Compound; Space group; Method; Calculated lowest direct bandgap [eV]
LiCu2PSe4; #31; HSE06; 1.97
Ba5SrO6; #12; HSE06; 3.48